DFT results

| compound | case | method | remark | result |
|---|---|---|---|---|
| freestanding (110)-oriented monoclinic HfO2 (P21/c) thin film with a thickness of 8 cation layers | bare surfaces | r2SCAN+rVV10 | this method missed its lab check | interlayer relaxation between cation layers 1 and 2 relative to the bulk (numbered from the surface, averaged over both faces) -16.5 %; interlayer relaxation between cation layers 2 and 3 relative to the bulk (numbered from the surface, averaged over both faces) 7.3 %; interlayer relaxation between cation layers 3 and 4 relative to the bulk (numbered from the surface, averaged over both faces) -5.2 %; interlayer relaxation between cation layers 4 and 5 relative to the bulk (numbered from the surface, averaged over both faces) 2.9 % |
| vacuum-separated ZrO2 (112) slab containing 7 cation planes and constructed from the tetragonal structure (space group P42/nmc) | indices in the a, b, c = 3.6, 3.6, 5.2 Å setting, adsorbate-free | r2SCAN+rVV10 | this method missed its lab check | interlayer relaxation between cation layers 1 and 2 relative to the bulk (numbered from the surface, averaged over both faces) -16.5 %; interlayer relaxation between cation layers 2 and 3 relative to the bulk (numbered from the surface, averaged over both faces) 8.8 %; interlayer relaxation between cation layers 3 and 4 relative to the bulk (numbered from the surface, averaged over both faces) -1.5 % |
| vacuum-separated Hf0.5Zr0.5O2 (110) slab containing 6 cation planes and constructed from the tetragonal structure (space group P42/nmc) | indices based on a 3.6 × 3.6 × 5.2 Å unit cell, alternating Hf/Zr layers, 1 substitution(s) of 2 Cl for one O per 26 Å² on each side | r2SCAN+rVV10 | not checked against measurements; the film left that phase as it relaxed, and what it became depends on the search | interlayer relaxation between cation layers 1 and 2 relative to the bulk (numbered from the surface, averaged over both faces) -7.4 %; interlayer relaxation between cation layers 2 and 3 relative to the bulk (numbered from the surface, averaged over both faces) 7.2 %; interlayer relaxation between cation layers 3 and 4 relative to the bulk (numbered from the surface, averaged over both faces) -7.0 % |
| free-standing rutile (P42/mnm) TiO2(101) slab with 6 cation layers | cell: 2×1, cell area: 50 Å², NH3 uptake: 2 per face per cell | r2SCAN+rVV10 | not checked against measurements | interlayer relaxation between cation layers 1 and 2 relative to the bulk (numbered from the surface, averaged over both faces) -4.4 %; interlayer relaxation between cation layers 2 and 3 relative to the bulk (numbered from the surface, averaged over both faces) 2.9 %; interlayer relaxation between cation layers 3 and 4 relative to the bulk (numbered from the surface, averaged over both faces) -2.0 % |